Compound; Symmetry; System; Method; Result
Ba₂AsS₃I; Pnma; Ba monovacancy (V_Ba); the study of a defect in DD-RSH-CAM (with r2SCAN+rVV10's lattice and size correction); "EC − ED (DD-RSH-CAM) 2.91 eV; defect acceptor level above the VBM (DD-RSH-CAM) 1.22 eV; deepest defect level from the nearest band edge (DD-RSH-CAM) 1.22 eV"
Sr₆Si₂O; P2₁/c; interstitial Ca (Caᵢ); the study of a defect in DD-RSH-CAM (with r2SCAN's lattice and size correction); "EC − ED (DD-RSH-CAM) 0.03 eV; deepest defect level from the nearest band edge (DD-RSH-CAM) 0.03 eV"
CuCd2GaSe4; I-42m; interstitial H; the study of a defect in DD-RSH-CAM (with r2SCAN+rVV10's lattice and size correction); "EC − ED (DD-RSH-CAM) 0.27 eV; defect acceptor level above the VBM (DD-RSH-CAM) 1.72 eV; deepest defect level from the nearest band edge (DD-RSH-CAM) 0.27 eV; ΔE_form(H_i, q = +1, EF = E_VBM) from DD-RSH-CAM with a H₂(g) reservoir 0.45 eV"
α-ZnP₂; P4₃2₁2; interstitial N (Nᵢ); the study of a defect in DD-RSH-CAM (with r2SCAN's lattice and size correction); "EC − ED (DD-RSH-CAM) 1.50 eV; defect acceptor level above the VBM (DD-RSH-CAM) 1.25 eV; deepest defect level from the nearest band edge (DD-RSH-CAM) 0.93 eV"